{"formula": "α-cristobalite SiO2(101) with 4.9 single silanols per nm²", "case": "reaction O-Co(MeCp)* + H2O → O-Co(OH)* + MeCpH (co-reactant's ligand exchange; following O-H* + Co(MeCp)2 → O-Co(MeCp)* + MeCpH; the grafted Co is bonded to one O and one OH of the surface), 1.63 nm² cell", "xc": "r2SCAN+rVV10", "remark": "the reference surface relaxed to a lower form", "ZPE(TS) − ZPE(adsorbed state) [eV]": -0.15, "zero-point vibrational contribution to the energy of the activated complex, relative to the separated reactants [eV]": 0.00, "ΔZPE_ads before reaction [eV]": 0.15, "zero-point vibrational energy (ZPVE) correction to the reaction energy between separated reactants and separated products [eV]": 0.05}
{"formula": "hydrogen-terminated germanium (111) with one Ge-H bond per top-layer atom", "case": "etch step (*Ge)GeH2F → *GeH + GeHF(g) (GeHF leaving), 1.25 nm² cell", "xc": "r2SCAN+rVV10", "ΔZPE for the barrier (transition state minus initial state) [eV]": -0.08, "ΔZPE of reaction to the separated products [eV]": -0.10}